Relaxed structures from a DFT study of these cases:
- As on Ga's site with added H near the interface of Al2O3 on cation-terminated In0.5Ga0.5As(001)
- As on Ga's site near the interface of Al2O3 on cation-terminated In0.5Ga0.5As(001)

They can include metastable forms and reference structures, such as a clean host or a free molecule. Learned potentials proposed many of the starting structures, and made any amorphous part.

A periodic cell (Al58As49Ga27H3In28O98, charge +1), relaxed in r2SCAN:
263
Lattice="11.849 0 0 0 11.7451 0 0.4268 0.5867 31.418" pbc="T T T"
In 6.544 5.635 0.021
In 0.477 0.112 0.064
Ga 9.108 3.14 0.101
O 7.901 10.604 0.135
Ga 2.674 3.321 0.239
In 11.446 6.609 0.273
In 6.151 0.065 0.459
Ga 2.926 9.171 0.862
Ga 8.997 9.282 0.854
As 4.4 4.751 1.509
As 7.663 1.819 1.656
As 10.272 4.719 1.66
As 7.552 7.477 1.742
As 1.699 1.675 1.822
As 1.564 7.47 1.83
As 10.568 10.789 1.887
As 4.44 10.636 2.006
In 0.069 3.227 3.113
In 5.939 3.279 3.069
Ga 9.039 0.379 3.219
Ga 3.126 6.09 3.183
Ga 8.901 6.086 3.239
In 6.019 8.971 3.279
In 0.103 9.123 3.312
Ga 3.026 0.358 3.389
As 1.712 4.642 4.624
As 7.657 10.552 4.615
As 4.481 1.81 4.711
As 10.328 1.853 4.708
As 7.537 4.641 4.685
As 4.353 7.602 4.726
As 10.313 7.586 4.668
As 1.705 10.558 4.786
In 6.057 0.257 6.116
In 11.906 0.321 6.149
Ga 3.058 3.227 6.147
In 0.118 6.138 6.093
Ga 8.98 9.094 6.121
Ga 8.94 3.245 6.17
In 5.993 6.145 6.159
Ga 3.046 9.092 6.216
As 7.61 1.743 7.628
As 1.688 1.765 7.616
As 4.398 4.684 7.636
As 10.349 4.704 7.597
As 1.662 7.611 7.628
As 7.6 7.645 7.599
As 4.437 10.572 7.622
As 10.325 10.566 7.61
Ga 8.995 6.189 9.035
Ga 3.05 0.288 9.064
Ga 8.977 0.288 9.084
In 6.007 3.214 9.085
In 11.923 3.22 9.077
Ga 3.031 6.148 9.071
In 6.004 9.092 9.091
In 11.911 9.092 9.078
As 1.655 4.711 10.549
As 7.643 4.718 10.499
As 4.4 7.592 10.541
As 1.669 10.567 10.532
As 7.608 10.563 10.546
As 4.4 1.75 10.552
As 10.345 1.75 10.572
As 10.329 7.62 10.567
In 6.035 0.307 12.001
In 11.937 0.268 12.042
Ga 3.021 3.235 11.969
Ga 8.998 3.287 11.988
In 6.056 6.16 11.983
Ga 3.01 9.059 11.953
Ga 8.953 9.094 12.004
In 11.922 6.153 12.051
As 7.614 1.855 13.435
As 4.465 4.656 13.411
As 4.409 10.502 13.368
As 1.653 1.824 13.476
As 7.61 7.621 13.508
As 1.651 7.652 13.525
As 10.3 10.532 13.489
As 10.316 4.732 13.567
Ga 3.042 11.98 14.736
Ga 8.978 0.39 14.843
Ga 3.132 6.149 14.812
In 6.007 9.123 14.906
In 5.967 3.195 14.984
In 11.836 3.193 15.04
In 11.761 8.974 15.032
Ga 8.965 6.225 15.068
As 1.988 4.483 16.234
As 1.553 10.694 16.193
As 4.577 1.362 16.294
As 7.47 10.815 16.317
As 4.421 7.613 16.382
As 10.361 1.615 16.523
As 7.641 4.546 16.491
As 10.266 7.571 16.749
As 9.5 9.95 17.323
Ga 2.808 9.101 17.474
Ga 3.154 2.734 17.62
In 6.252 6.327 17.713
In 0.429 0.455 18.046
Ga 8.856 2.848 18.012
H 8.214 7.949 18.038
O 1.503 7.889 18.165
In 6.083 0.404 18.338
In 1.554 5.845 18.284
O 7.309 8.042 18.386
O 1.635 2.138 18.587
O 7.867 1.478 18.935
O 4.337 3.318 18.952
H 9.579 3.734 19.054
O 2.753 9.982 19.11
O 8.774 10.131 19.081
O 3.34 5.993 19.548
O 4.332 0.684 19.623
O 5.729 10.223 19.603
Al 1.167 8.647 19.711
Al 7.224 9.277 19.695
O 0.789 4.656 19.81
Al 4.597 4.795 19.827
O 6.024 5.843 19.771
O 11.416 9.349 19.842
O 11.687 11.794 19.988
Al 1.183 2.955 20.094
Al 4 10.748 20.121
Al 10.221 10.701 20.165
Al 4.396 2.226 20.618
O 12.035 7.156 20.617
Al 8.036 1.493 20.759
O 11.486 2.541 20.816
O 6.299 2.223 20.892
O 2.403 8.344 20.965
O 9.597 0.524 21.112
O 2.632 2.928 21.106
Al 3.161 6.822 21.086
O 7.23 8.218 21.15
Al 0.502 5.594 21.268
Al 6.252 6.71 21.345
O 4.769 4.023 21.404
Al 10.996 8.425 21.409
O 9.555 9.631 21.439
O 8.593 3.115 21.511
Al 11.45 0.894 21.665
O 3.243 10.642 21.811
Al 10.324 3.331 21.943
Al 6.763 3.684 21.93
O 7.363 11.926 21.908
O 2.18 5.658 22.021
O 4.626 6.912 22.001
O 4.338 1.215 22.202
O 10.972 4.976 22.196
O 6.974 5.44 22.345
O 1.282 0.94 22.403
Al 3.099 4.068 22.475
O 9.902 7.443 22.463
Al 8.479 8.594 22.501
O 0.387 9.143 22.514
Al 2.214 9.28 22.472
Al 6.015 1.073 22.638
Al 9.004 11.489 22.806
Al 2.904 12.11 22.843
O 10.885 11.469 23.039
O 11.04 2.338 23.236
O 6.549 2.688 23.369
Al 10.29 6.074 23.494
O 1.625 3.76 23.62
O 2.92 8.105 23.635
O 4.191 4.743 23.73
O 8.555 9.982 23.691
Al 1.082 2.07 23.812
O 7.618 7.699 23.816
Al 11.865 10.285 23.842
O 8.859 1.176 23.939
Al 3.83 6.552 23.867
Al 7.273 6.003 24.049
O 1.858 10.364 24.08
O 8.972 5.193 24.227
O 2.827 1.309 24.371
O 11.781 6.383 24.422
O 6.204 12.194 24.386
Al 7.36 1.771 24.62
Al 1.199 5.123 24.741
O 5.332 6.818 24.736
Al 10.334 1.677 24.895
Al 8.194 8.942 25.107
Al 2.444 8.992 25.103
O 12.112 1.434 25.229
O 6.833 4.774 25.241
O 11.054 9.57 25.229
Al 5.084 4.599 25.259
O 2.648 5.957 25.26
O 6.38 9.539 25.398
O 9.5 7.566 25.536
Al 8.571 4.144 25.703
Al 11.436 7.788 25.705
O 10.271 3.362 25.766
Al 3.719 1.447 25.903
Al 5.429 8.157 25.911
Al 6.103 11.215 25.868
O 4.675 2.992 25.982
O 7.865 2.524 26.074
O 1.276 8.324 26.208
O 3.761 8.751 26.222
O 9.767 0.497 26.265
O 1.059 4.305 26.313
O 4.591 11.784 26.546
O 8.616 9.696 26.7
Al 10.306 10.509 26.705
Al 0.759 1.047 26.847
O 4.562 5.34 26.897
Al 2.648 5.1 27.032
O 11.17 6.574 27.042
Al 9.404 6.654 27.049
O 2.415 1.485 27.132
Al 11.437 3.667 27.093
O 6.608 7.458 27.081
O 12.118 11.172 27.063
O 8.758 5.039 27.249
O 6.968 12.054 27.207
Al 8.485 1.272 27.373
Al 2.626 8.092 27.603
Al 4.887 3.649 27.754
O 11.565 2.068 27.865
O 1.941 6.451 27.982
Al 7.652 8.829 28.042
Al 5.631 6.321 28.128
O 3.132 3.803 28.212
O 10.84 9.448 28.209
Al 12.128 6.207 28.448
O 4.194 7.545 28.402
O 6.069 9.699 28.429
Al 5.436 12.091 28.368
O 4.936 2.078 28.484
O 8.836 2.66 28.54
O 6.3 4.604 28.473
O 8.89 7.46 28.463
Al 12.229 10.412 28.624
Al 8.048 4.216 28.722
O 11.765 4.496 28.686
O 1.978 9.517 28.688
Al 3.101 1.944 28.77
O 9.258 12.04 28.814
Al 10.574 1.413 29.231
O 3.728 11.892 29.151
Al 5.211 8.556 29.431
Al 10.011 8.471 29.464
O 8.451 9.494 29.526
O 6.212 7.11 29.741
O 11.451 7.184 29.678
O 11.766 11.772 29.718
Al 3.038 10.464 29.768
Al 8.1 11.154 29.796
O 6.539 12.011 29.835
O 1.733 2.132 29.918
Al 0.651 3.538 30.025
O 8.348 4.752 30.432
O 10.906 2.679 30.571
O 4.193 9.369 30.585
H 4.139 3.261 30.684
O 1.502 4.66 31.064
O 10.478 8.817 31.181
O 2.147 10.771 31.249

A periodic cell (Al58As49Ga27H3In28O98, charge +1), relaxed in r2SCAN:
263
Lattice="11.849 0 0 0 11.7451 0 0.4268 0.5867 31.418" pbc="T T T"
In 6.543 5.637 0.017
In 0.482 0.112 0.063
Ga 9.111 3.14 0.101
O 7.901 10.601 0.135
Ga 2.679 3.316 0.24
In 11.443 6.613 0.273
In 6.153 0.065 0.459
Ga 2.931 9.171 0.86
Ga 8.997 9.282 0.858
As 4.403 4.748 1.514
As 7.668 1.816 1.659
As 10.277 4.717 1.662
As 7.555 7.474 1.748
As 1.704 1.672 1.827
As 1.567 7.47 1.829
As 10.573 10.786 1.89
As 4.445 10.634 2.008
In 0.075 3.227 3.116
In 5.946 3.277 3.073
Ga 9.045 0.376 3.223
Ga 3.128 6.089 3.186
Ga 8.906 6.081 3.243
In 6.025 8.97 3.283
In 0.11 9.121 3.316
Ga 3.032 0.356 3.394
As 1.715 4.643 4.634
As 7.663 10.549 4.625
As 4.488 1.808 4.719
As 10.334 1.851 4.712
As 7.544 4.636 4.692
As 4.358 7.6 4.73
As 10.321 7.581 4.676
As 1.712 10.555 4.794
In 6.063 0.254 6.127
In 0.121 6.135 6.111
Ga 8.988 9.087 6.128
In 11.913 0.321 6.153
Ga 3.065 3.227 6.154
Ga 8.948 3.24 6.178
In 5.999 6.144 6.163
Ga 3.055 9.089 6.224
As 7.62 1.737 7.641
As 1.695 1.763 7.624
As 4.407 4.684 7.644
As 10.348 4.698 7.616
As 1.677 7.608 7.642
As 7.607 7.638 7.609
As 4.446 10.568 7.637
As 10.336 10.56 7.615
Ga 3.057 0.289 9.074
Ga 8.989 0.276 9.092
In 6.018 3.215 9.092
In 11.933 3.217 9.091
Ga 3.046 6.147 9.088
Ga 8.989 6.179 9.056
In 6.018 9.086 9.104
In 11.926 9.094 9.086
As 7.631 4.714 10.537
As 1.677 10.573 10.548
As 10.357 1.736 10.582
As 4.411 1.754 10.558
As 1.666 4.71 10.561
As 4.422 7.589 10.564
As 10.344 7.612 10.565
As 7.628 10.551 10.565
In 6.05 0.311 11.998
Ga 3.034 3.237 11.982
Ga 9.005 3.266 11.994
In 6.04 6.147 12.047
Ga 3.025 9.064 11.961
Ga 8.981 9.073 12.013
In 11.949 0.271 12.072
In 11.93 6.155 12.062
As 4.421 10.522 13.372
As 1.673 1.833 13.49
As 7.62 1.842 13.454
As 4.411 4.664 13.478
As 7.667 7.59 13.537
As 1.67 7.652 13.523
As 10.324 10.504 13.512
As 10.355 4.683 13.562
Ga 9.006 0.371 14.839
Ga 3.076 12.018 14.753
Ga 3.035 6.126 14.903
In 6.018 9.106 14.859
In 5.972 3.206 14.986
In 11.942 3.25 15.086
Ga 8.993 6.114 15.071
In 11.836 8.982 15.053
As 1.613 10.714 16.209
As 4.516 1.482 16.327
As 4.484 7.564 16.349
As 7.473 10.804 16.321
As 10.378 1.63 16.486
As 7.653 4.53 16.515
As 1.768 4.732 16.49
As 10.315 7.515 16.714
Ga 2.913 9.071 17.399
As 9.518 9.921 17.362
H 7.17 8.698 17.537
Ga 3.077 2.92 17.636
In 6.293 6.315 17.77
In 0.418 0.501 18.014
Ga 8.891 2.84 18.011
O 1.535 8.032 18.15
In 6.06 0.492 18.333
In 0.519 6.212 18.332
O 7.15 8.182 18.359
O 1.628 2.14 18.579
O 7.882 1.492 18.93
O 4.349 3.337 18.947
H 9.641 3.731 19.033
O 2.874 10.021 19.087
O 8.819 10.151 19.077
O 3.39 6.03 19.51
O 4.311 0.726 19.61
Al 1.401 9.017 19.589
Al 7.25 9.324 19.747
O 5.797 10.336 19.683
O 0.76 4.636 19.769
Al 4.577 4.83 19.815
O 6.083 5.804 19.792
O 11.553 9.367 19.858
O 11.716 11.801 19.973
Al 1.172 2.964 20.072
Al 10.28 10.68 20.184
Al 4.072 10.808 20.16
O 11.802 6.957 20.455
Al 4.382 2.253 20.606
Al 8.041 1.486 20.757
O 11.484 2.526 20.818
O 6.296 2.207 20.887
O 2.286 8.322 20.947
Al 3.125 6.819 21.002
O 9.605 0.49 21.107
O 2.619 2.937 21.096
O 7.24 8.195 21.135
Al 0.482 5.519 21.257
Al 11.037 8.337 21.332
O 4.77 4.017 21.393
Al 6.228 6.708 21.352
O 9.589 9.523 21.353
O 8.593 3.1 21.505
Al 11.463 0.889 21.669
O 3.227 10.613 21.799
Al 6.737 3.688 21.915
O 7.376 11.932 21.919
Al 10.32 3.303 21.952
O 2.15 5.667 21.993
O 4.585 6.934 21.976
O 4.334 1.184 22.182
O 10.985 4.921 22.246
O 1.29 0.931 22.4
O 6.953 5.438 22.354
Al 3.087 4.085 22.453
O 9.93 7.401 22.465
Al 8.524 8.55 22.477
O 0.363 9.047 22.524
Al 2.183 9.246 22.47
Al 6.013 1.079 22.627
Al 9.003 11.506 22.818
Al 2.902 12.088 22.841
O 10.889 11.426 23.004
O 11.042 2.295 23.232
O 6.546 2.689 23.359
Al 10.3 6.046 23.506
O 1.63 3.752 23.615
O 2.914 8.101 23.631
O 8.587 9.961 23.645
O 4.187 4.752 23.705
Al 1.095 2.058 23.812
Al 3.836 6.56 23.822
O 7.629 7.692 23.801
Al 11.835 10.224 23.817
O 8.865 1.175 23.951
Al 7.276 5.997 24.048
O 1.827 10.34 24.055
O 8.966 5.181 24.234
O 2.832 1.287 24.37
O 11.784 6.369 24.44
O 6.205 12.197 24.38
Al 7.356 1.778 24.614
Al 1.209 5.115 24.738
O 5.329 6.817 24.72
Al 10.341 1.682 24.909
Al 8.204 8.939 25.083
Al 2.436 8.986 25.096
O 12.119 1.446 25.236
Al 5.068 4.621 25.247
O 6.823 4.776 25.244
O 11.046 9.556 25.234
O 2.659 5.95 25.253
O 6.387 9.539 25.378
O 9.497 7.556 25.535
Al 8.563 4.144 25.708
Al 11.435 7.774 25.706
O 10.27 3.363 25.771
Al 3.724 1.449 25.899
Al 5.428 8.159 25.894
Al 6.108 11.214 25.861
O 4.664 3.006 25.97
O 7.862 2.522 26.073
O 1.275 8.32 26.208
O 3.761 8.754 26.212
O 9.773 0.497 26.27
O 1.065 4.302 26.313
O 4.598 11.785 26.541
O 8.617 9.696 26.682
Al 10.309 10.506 26.702
Al 0.765 1.045 26.849
O 4.562 5.349 26.897
Al 2.65 5.102 27.029
O 11.165 6.57 27.049
Al 9.4 6.651 27.049
O 2.42 1.484 27.131
Al 11.444 3.666 27.093
O 6.601 7.465 27.074
O 12.121 11.17 27.062
O 6.973 12.049 27.204
O 8.753 5.038 27.252
Al 8.486 1.272 27.374
Al 2.627 8.094 27.598
Al 4.889 3.653 27.744
O 11.57 2.068 27.868
O 1.941 6.452 27.982
Al 7.65 8.835 28.028
Al 5.628 6.326 28.124
O 3.136 3.805 28.212
O 10.838 9.45 28.21
O 4.192 7.552 28.401
O 6.066 9.707 28.42
Al 5.44 12.088 28.362
O 4.942 2.078 28.47
O 8.833 2.661 28.541
O 6.297 4.607 28.473
Al 12.13 6.206 28.451
O 8.884 7.464 28.459
Al 12.23 10.411 28.623
Al 8.043 4.216 28.723
O 11.771 4.495 28.688
O 1.979 9.519 28.687
Al 3.108 1.947 28.767
O 9.26 12.043 28.817
O 3.733 11.894 29.15
Al 10.578 1.412 29.232
Al 5.213 8.562 29.425
Al 10.006 8.473 29.461
O 8.447 9.498 29.516
O 6.211 7.114 29.738
O 11.449 7.184 29.679
O 11.77 11.771 29.719
Al 3.041 10.467 29.765
Al 8.101 11.156 29.795
O 6.541 12.015 29.835
O 1.74 2.131 29.918
Al 0.657 3.537 30.025
O 8.347 4.752 30.435
O 10.91 2.678 30.572
O 4.199 9.374 30.584
H 4.146 3.256 30.688
O 1.507 4.655 31.068
O 10.472 8.817 31.179
O 2.152 10.772 31.25

A periodic cell (Al58As49Ga27H3In28O98, charge +1), relaxed in r2SCAN:
263
Lattice="11.849 0 0 0 11.7451 0 0.4268 0.5867 31.418" pbc="T T T"
In 6.528 5.629 0.021
In 0.466 0.116 0.064
Ga 9.096 3.137 0.107
O 7.892 10.603 0.142
Ga 2.667 3.306 0.245
In 11.442 6.59 0.279
In 6.138 0.054 0.471
Ga 2.904 9.159 0.854
Ga 8.98 9.269 0.856
As 4.4 4.717 1.516
As 7.664 1.796 1.665
As 10.271 4.693 1.665
As 7.548 7.449 1.749
As 1.698 1.649 1.826
As 1.563 7.444 1.828
As 10.565 10.759 1.892
As 4.432 10.601 2.007
In 0.056 3.185 3.12
In 5.935 3.239 3.079
Ga 9.031 0.335 3.225
Ga 8.894 6.042 3.243
Ga 3.119 6.05 3.186
In 6.004 8.928 3.283
In 0.091 9.08 3.315
Ga 3.016 0.312 3.394
As 1.711 4.588 4.626
As 7.654 10.492 4.621
As 4.48 1.753 4.715
As 10.327 1.795 4.716
As 7.542 4.585 4.695
As 4.354 7.545 4.736
As 10.318 7.52 4.673
As 1.704 10.499 4.793
In 6.046 0.186 6.123
Ga 3.053 3.161 6.149
In 0.115 6.064 6.109
Ga 8.971 9.01 6.119
In 11.896 0.25 6.156
Ga 8.938 3.172 6.182
In 5.993 6.082 6.169
Ga 3.04 9.022 6.226
As 1.684 1.688 7.619
As 7.614 1.651 7.636
As 4.405 4.604 7.635
As 10.352 4.616 7.616
As 1.674 7.522 7.643
As 7.608 7.561 7.619
As 4.436 10.491 7.637
As 10.328 10.459 7.601
Ga 3.033 0.2 9.069
In 6.008 3.127 9.082
In 11.922 3.123 9.1
Ga 3.049 6.054 9.088
Ga 8.997 6.086 9.059
In 6 9 9.107
In 11.902 8.984 9.085
Ga 8.968 11.896 9.073
As 10.356 1.576 10.545
As 4.399 1.66 10.54
As 7.643 4.605 10.518
As 1.664 10.452 10.535
As 1.668 4.616 10.561
As 4.425 7.485 10.571
As 10.341 7.505 10.595
As 7.61 10.447 10.579
Ga 8.994 3.085 11.929
Ga 3.038 3.138 11.974
In 6.095 6.068 12.037
Ga 3.006 8.948 11.962
Ga 8.942 8.943 12.037
In 6.001 11.945 11.997
In 11.959 6.058 12.089
In 11.912 11.846 12.069
As 1.712 1.631 13.433
As 7.57 1.738 13.436
As 4.449 4.587 13.437
As 4.412 10.377 13.376
As 10.399 4.433 13.451
As 10.283 10.36 13.545
As 7.687 7.458 13.61
As 1.674 7.578 13.585
Ga 3.059 11.837 14.785
Ga 8.867 11.936 14.814
Ga 3.163 6.084 14.896
In 5.978 8.987 14.922
In 12.023 3.049 14.993
In 5.936 3.115 14.99
Ga 9.095 5.819 14.975
In 11.692 8.762 15.131
As 1.484 10.584 16.221
As 4.507 1.353 16.323
As 10.189 1.631 16.324
As 1.954 4.48 16.315
As 7.331 10.752 16.353
As 7.596 4.505 16.509
As 4.49 7.53 16.52
As 10.312 7.089 16.657
H 10.889 0.63 17.221
Ga 2.792 9.002 17.523
Ga 3.175 2.825 17.648
As 8.943 9.465 17.669
In 6.626 6.578 17.792
In 0.535 5.91 17.868
Ga 8.824 2.87 17.979
O 1.444 7.846 18.199
In 6.062 0.478 18.329
O 7.63 8.383 18.446
O 1.702 2.083 18.631
In 1.292 11.752 18.575
O 7.845 1.549 18.935
O 4.426 3.367 18.925
H 9.731 3.668 18.95
O 2.845 10.232 19.016
O 8.65 10.476 19.252
O 3.46 6.077 19.486
O 4.303 0.775 19.631
O 0.725 4.736 19.678
Al 4.679 4.904 19.732
Al 0.912 8.402 19.741
O 5.719 10.318 19.71
O 6.165 5.943 19.765
O 11.29 9.351 19.824
Al 7.231 9.456 19.876
Al 1.181 3.046 20.03
O 11.795 11.766 20.144
Al 4.058 10.847 20.18
Al 10.221 10.806 20.224
Al 4.409 2.326 20.602
O 11.84 7.147 20.646
Al 8.051 1.543 20.76
O 11.522 2.601 20.812
O 6.305 2.238 20.916
O 2.3 8.384 20.863
Al 3.167 6.873 20.962
O 9.644 0.62 21.134
O 2.638 3.034 21.056
Al 0.488 5.59 21.203
O 7.197 8.303 21.236
O 4.828 4.107 21.34
Al 6.234 6.774 21.37
O 8.592 3.181 21.482
Al 10.89 8.487 21.469
O 9.516 9.723 21.508
Al 11.483 0.977 21.736
O 3.229 10.673 21.808
Al 10.325 3.369 21.922
Al 6.741 3.753 21.917
O 2.155 5.722 21.927
O 7.391 11.962 21.909
O 4.591 7.006 21.98
O 4.333 1.259 22.193
O 10.966 5.012 22.181
O 1.317 1.013 22.429
Al 3.092 4.165 22.415
O 6.964 5.508 22.368
Al 2.167 9.307 22.411
O 9.837 7.492 22.512
O 0.341 9.182 22.502
Al 6.025 1.138 22.612
Al 8.433 8.657 22.582
Al 9.011 11.534 22.836
Al 2.918 12.145 22.868
O 10.887 11.529 23.091
O 11.049 2.373 23.216
O 6.553 2.75 23.36
Al 10.291 6.098 23.486
O 1.635 3.83 23.593
O 2.873 8.146 23.588
O 4.189 4.811 23.675
Al 1.131 2.136 23.835
Al 3.828 6.621 23.81
O 8.539 10.043 23.753
O 8.856 1.241 23.938
O 7.591 7.752 23.884
Al 11.857 10.32 23.858
Al 7.284 6.045 24.067
O 1.841 10.405 24.055
O 8.972 5.235 24.238
O 6.201 0.504 24.372
O 2.841 1.354 24.39
O 11.772 6.426 24.418
Al 7.351 1.831 24.614
Al 1.204 5.177 24.731
O 5.302 6.855 24.739
Al 10.344 1.717 24.886
Al 2.428 9.025 25.07
O 12.126 1.507 25.235
Al 5.06 4.689 25.236
O 6.822 4.823 25.25
O 2.659 6.002 25.239
Al 8.182 8.986 25.163
O 11.045 9.603 25.237
O 6.371 9.587 25.425
O 9.493 7.612 25.571
Al 8.566 4.181 25.709
Al 11.423 7.823 25.714
O 10.269 3.4 25.761
Al 3.729 1.504 25.918
Al 5.42 8.195 25.917
Al 6.099 11.27 25.857
O 4.66 3.064 25.961
O 7.855 2.565 26.079
O 1.271 8.36 26.19
O 3.748 8.799 26.189
O 9.771 0.534 26.255
O 1.066 4.347 26.299
O 4.594 11.832 26.548
O 8.618 9.741 26.739
Al 10.306 10.549 26.717
Al 0.764 1.087 26.849
O 4.558 5.392 26.897
Al 2.653 5.142 27.025
O 11.173 6.595 27.043
O 2.419 1.523 27.142
Al 11.445 3.702 27.083
Al 9.406 6.679 27.068
O 6.617 7.497 27.079
O 12.114 11.212 27.059
O 6.968 12.091 27.203
O 8.76 5.065 27.258
Al 8.487 1.302 27.365
Al 2.627 8.139 27.579
Al 4.888 3.695 27.734
O 11.564 2.105 27.862
O 1.948 6.495 27.97
Al 5.635 6.356 28.121
Al 7.661 8.856 28.068
O 3.135 3.846 28.21
O 10.855 9.469 28.212
Al 12.141 6.234 28.445
O 4.204 7.599 28.369
Al 5.445 12.135 28.369
O 4.939 2.119 28.459
O 8.843 2.681 28.539
O 6.302 4.636 28.461
O 8.893 7.48 28.484
O 6.091 9.728 28.463
Al 0.389 10.445 28.617
Al 8.045 4.233 28.723
O 11.781 4.523 28.681
O 1.99 9.562 28.668
Al 3.108 1.987 28.778
O 9.26 12.059 28.803
Al 10.567 1.444 29.221
O 3.744 11.932 29.166
Al 5.211 8.581 29.434
Al 10.028 8.492 29.473
O 8.475 9.519 29.542
O 6.194 7.123 29.746
O 11.468 7.205 29.68
O 11.764 11.8 29.712
Al 3.046 10.497 29.764
Al 8.105 11.179 29.798
O 6.552 12.055 29.835
O 1.731 2.154 29.916
Al 0.647 3.557 30.025
O 8.335 4.752 30.44
O 10.901 2.697 30.567
O 4.184 9.385 30.582
H 4.122 3.241 30.68
O 1.501 4.665 31.078
O 10.475 8.804 31.198
O 2.138 10.777 31.242
